We ran HSE06 on neutral interstitial silicon in Pt2La3Si4 [C2/m, No. 12] (cell size N_atoms = 27) and found that its density of electronic states g(E) within roughly 0.4 eV on either side of the Fermi level is 0.415 states/eV per atom.
We ran PET-MAD-S 1.6 (machine-learned potential) on ScYTe4 [C2/c, No. 15] and found that its average volume per atom is 32 Å³/atom.
When BiCdS2Cl(100) surface [C2/m, No. 12] (12.7 Å thick film) is calculated with r2SCAN, the E_vac − E_CBM is 4.1 eV.
We ran MACE-MPA-0+D3(BJ) (machine-learned potential) on TaS2H [R3m, No. 160] and found that its average volume per atom is 15 Å³/atom.
We ran r2SCAN on the (10-10) surface of Cs3AuO [P63/mmc] (20.1 Å film) and found that its mean NN distance is 3.011 Å, its geometric slab thickness excluding atomic radii is 18.04 Å and its smallest interatomic separation is 2.780 Å.
When tin on the antimony site in CaSrSb [I4/mmm, No. 139] (1/10 substitution) is calculated with r2SCAN+rVV10, the calculated gap between the highest occupied and lowest unoccupied levels is 0.000 eV.
We ran HSE06+D3(BJ) on an isolated sheet of Sn2VS5Se [Cm, No. 8] (layer number N = 1) (remark: doubtful) and found that its ionization energy is 6.5 eV.
When a film, in (100) orientation, of MnMgGe (thickness of about 8 Å, with substitution of the outermost Mg by In) is calculated with LDA, the magnetic moment is 0.8 μB per atom.
When Os4Sb4Te3S [P1, No. 1] is calculated with PET-MAD-S 1.6 (machine-learned potential), the S-wave velocity of the polycrystalline material is 2.797 km s⁻¹ and the Debye temperature ΘD from the average sound velocity is 330.8 K.
When the (110) surface of Sc3PdAg2 [P4/mmm] (9.4 Å film) is calculated with HISS, the calculated band-gap energy is 0.0 eV.
We ran PET-OMAD-S+D3(BJ) (machine-learned potential) on InAl4GaTe3Se3 [Cm] and found that its formation energy from the elements is -0.4 eV per atom.
When Ga2STe2 [Imm2, No. 44] is calculated with HSEsol+SOC, the calculated band-gap energy is 2.1 eV.